Q: What does r2SCAN+rVV10 give for monolayer ZrS2 on a polar monolayer of CuInP2Se6 (√3×√3 on 1×1 cells, rotated by 30°, the polar layer strained to fit, the polar layer's dipole towards ZrS2, which lies on its side with the Cu) (remark: not checked against measurements)?
A: The VBO (ZrS<sub>2</sub> − polar layer) is -1.134 eV, the E<sub>v</sub> of ZrS<sub>2</sub> (vacuum level below the polar layer set to zero) is -7.070 eV, the CB offset of ZrS<sub>2</sub> measured from the polar layer's CB edge is -1.072 eV and the lowest conduction-band energy of ZrS<sub>2</sub> referred to the vacuum on the polar-layer side of the heterostructure is -5.532 eV.

Q: What does HSE06 on r2SCAN+rVV10 geometries give for the SnSe<sub>2</sub>/Al<sub>2</sub>Se<sub>3</sub> heterobilayer with polar α-In<sub>2</sub>Se<sub>3</sub>-type Al<sub>2</sub>Se<sub>3</sub> (cells: 1×1 on 1×1, strained to fit: polar layer, polar-layer dipole: away from SnSe<sub>2</sub>, contact side: sixfold (CN = 6)) (remark: not checked against measurements)?
A: The VBO (SnSe<sub>2</sub> − polar layer) is 0.755 eV, the E<sub>v</sub> of SnSe<sub>2</sub> (vacuum level below the polar layer set to zero) is -4.608 eV, the CB offset of SnSe<sub>2</sub> measured from the polar layer's CB edge is -0.274 eV and the lowest conduction-band energy of SnSe<sub>2</sub> referred to the vacuum on the polar-layer side of the heterostructure is -3.124 eV.